Computed values

formula	symmetry	case	theory	remark	result
monoclinic Na2Ti6O13 (sodium hexatitanate)	C2/m	Pb_Na, 1/4 substitution	r2SCAN	doubtful	net spin magnetization integrated over the cell 1 μB
orthorhombic magnesium germanium nitride	Pna2_1	Ir_Ge, 1/8 substitution	PBEsol+SOC	-	net spin magnetization integrated over the cell 0.990 μB; maximum site-projected spin moment 0.418 μB; highest atom-resolved orbital moment mL in absolute value 0.187 μB
trigonal CsCaSbCl6	P312	Pb_Sb, doped with 25% lead	TASK	-	net spin magnetization integrated over the cell 1.01 μB; maximum site-projected spin moment 0.234 μB
Pm2O3	P-3m1	neutral Pm vacancy, 30-atom cell	r2SCAN	4f levels left out; 4f moments left out	net spin magnetization integrated over the cell 2.999 μB; maximum site-projected spin moment 0.588 μB
Cd8Se3Te5	Cm	Mn substituting for Cd (site 5 of 5), 1 in 16	r2SCAN	-	net spin magnetization integrated over the cell 5 μB; maximum site-projected spin moment 4.438 μB
monoclinic Rb4AuICl2	P2/m	O_Cl (site 2 of 2), 1/8 substitution	r2SCAN+D3(BJ)-ATM	-	net spin magnetization integrated over the cell 1 μB; maximum site-projected spin moment 0.985 μB
orthorhombic Al7P2As5	Imm2	Vac_P[0], 28-atom host supercell	optB88-vdW	-	net spin magnetization integrated over the cell 0.955 μB; maximum site-projected spin moment 0.063 μB
rhombohedral YLu2ScO6	R3	Vac_Lu[0] (site 2 of 2), 30-atom host supercell	mTASK	-	net spin magnetization integrated over the cell 3 μB; maximum site-projected spin moment 0.511 μB
tetragonal Sr3Sc2O5Te	P4/mmm	P_O (4-fold site), doped with 5% phosphorus	r2SCAN	-	net spin magnetization integrated over the cell 1 μB; maximum site-projected spin moment 0.228 μB
rhombohedral FrRb2Au3Bi2	R-3m	Ge_Bi, 1/8 substitution	PBEsol	doubtful: the moment doesn't fit the electron count, so bands are partly filled on this k-mesh	net spin magnetization integrated over the cell 0.749 μB; maximum site-projected spin moment 0.100 μB
tetragonal VFe4Al3	P4/mmm	Co_Fe (14-fold site), 1/16 substitution	PBEsol	doubtful	net spin magnetization integrated over the cell 4.901 μB
tetragonal WOCl4 (tungsten oxytetrachloride)	I4	vanadium incorporated on the tungsten sublattice, 1/5 substitution	MS0	-	net spin magnetization integrated over the cell 1 μB; maximum site-projected spin moment 0.203 μB
KBr3	R-3m	neutral K vacancy, 32-atom cell	PBEsol	doubtful: the moment doesn't fit the electron count, so bands are partly filled on this k-mesh	net spin magnetization integrated over the cell 0.760 μB; maximum site-projected spin moment 0.036 μB
BaVO3Cl	Pnma	F substituting for O (2-fold site), 1 in 24	vdW-DF-C09	-	net spin magnetization integrated over the cell 1 μB; maximum site-projected spin moment 0.774 μB
trigonal MgPb2S2Se	P3m1	Cl_Se, 1/4 substitution	HSE06	doubtful	net spin magnetization integrated over the cell 0.250 μB; maximum site-projected spin moment 0.012 μB
monoclinic KHClI	Pm	Vac_Cl[0], 32-atom host supercell	r2SCAN	-	net spin magnetization integrated over the cell 1 μB; maximum site-projected spin moment 0.621 μB